Calculated properties

According to r2SCAN+rVV10, one CO2 molecule in low-k organosilicate glass (SiCOH) with a 2:3 CH3:Si ratio (Si$_{27}$C$_{18}$O$_{45}$H$_{54}$ supercell) (diffusion bottleneck in a single cell, its center 1.68 Å from the closest atom of the guest-free glass, closest contact d(O–H) = 2.33 Å) (remark: the glass is a bond-switching model) has a length of the hop over the barrier of 5.1 Å, a largest net move of an atom of the glass in the hop over the barrier of 1.7 Å, a barrier of that single hop from its shallower side (at coarser settings) of 0.05 eV and a barrier of that single hop from its deeper side (at coarser settings) of 0.50 eV.
At the PW6B95-D3(BJ)//ωB97X-D3(BJ) level, the protolytic elimination of HCl from WO$_{2}$Cl$_{2}$ + N$_{2}$H$_{4}$ to form WO$_{2}$(NH$_{2}$NH)Cl in the gas phase (remark: the same calculation in ωB97M-V missed its lab check on activation energies) shows an activation enthalpy at 298 K (from separated reactants, singlet path) of 12.4 kJ/mol.